Simulation summary

Formula & Functional & Remark & Result \\
\hline
Fd-3m C (100)/F-43m ZnSe (100) stack & r²SCAN+rVV10 with HSE06 band edges & - & barrier height for holes going from C to ZnSe -0.09 eV; barrier height for electrons going from ZnSe to C 2.87 eV \\
P-4m2 AlInP2 (001) [zincblende (100)]/I-42d MgGeP2 (001) stack, coincidence cell 2 & r²SCAN+rVV10 with dielectric-dependent hybrid r²SCAN band edges & not checked against measurements & barrier height for holes going from AlInP2 to MgGeP2 0.04 eV \\